Calculations on Ta₃₆Si₅₄C₁₀ as a non-crystalline solid (rapidly cooled from the liquid state) with PBEsol (remark: some light atoms bonded to each other; a learned potential made the glass) yield a representative C-to-nearest-C distance of 3.06 angstrom, a characteristic distance from C to its nearest Ta neighbour of 2.12 angstrom, a characteristic distance from C to its nearest Si neighbour of 2.24 angstrom, a representative Ta-to-nearest-Ta distance of 2.94 angstrom, a characteristic distance from Ta to its nearest Si neighbour of 2.58 angstrom and a representative Si-to-nearest-Si distance of 2.43 angstrom.